Crystal & Symmetry & System & lab value & Theory & Remark & WF [eV] \\
\hline
1T-PtSSe & - & isolated sheet, 4-layer & - & DFT (PBEsol) & doubtful & 4.43 \\
Cd1 La1 & - & slab model of the (110) surface, about 11 Å thick, with zinc in place of the outermost cadmium & - & DFT (PBEsol) & - & 3.14 \\
N1 Ti1 Zr1(100) slab & Cmmm & 13.9 Å thin film & - & DFT (PBEsol) & - & 3.61 \\
WGeSi & - & (100) film, about 8 Å thick, with Ta for the outermost Ge & - & DFT (PBE) & - & 4.36 \\
C3 Hf1 Nb1 Ta1(010) slab & Imm2 & 6.7 Å thin film & - & DFT (PBE) & - & 3.46 \\
YB2C2 & P4/mbm & (101) surface, 10.2 Å film & - & DFT (r2SCAN) & - & 3.43 \\
hafnium carbide (HfC) & - & slab model of the (001) surface, about 12 Å thick, with zirconium in place of the outermost hafnium & - & DFT (PBEsol) & - & 4.05 \\
BiSbSe2Te & - & neutral Te vacancy (next to 4 Bi and 2 Sb) in a sheet, 20-atom cell & - & DFT (r2SCAN) & - & 4.94 \\
Sn2SSe & R-3m & (11-20) surface, 6.2 Å film & - & DFT (PBEsol) & - & 4.17 \\
indium (In) & Im3̄m & (111) surface plane, 4.3 Å thin film & In (I4/mmm): work function 4.1 eV & DFT (LDA) & - & 4.32 \\
Al4 Cu1 Ru1(100) slab & I422 & 12.0 Å thin film & - & DFT (LDA) & - & 4.33 \\
niobium carbide (NbC) & - & slab model of the (001) surface, thickness ≈ 11 Å & - & MS2 & - & 3.60 \\
Ag1 Cu1 Hf4(100) slab & C2/m & 22.7 Å thin film & - & DFT (PBEsol) & - & 3.96 \\
niobium nitride (NbN) & - & slab model of the (101̄0) surface, thickness ≈ 10 Å & - & DFT (r2SCAN) & - & 3.76 \\
palladium diarsenide (PdAs₂) & - & slab model of the (001) surface, thickness ≈ 9 Å & - & DFT (r2SCAN) & - & 4.98 \\
Ni1 Ru1(110) slab & P4/mmm & 10.9 Å thin film & - & DFT (r2SCAN) & - & 4.90 \\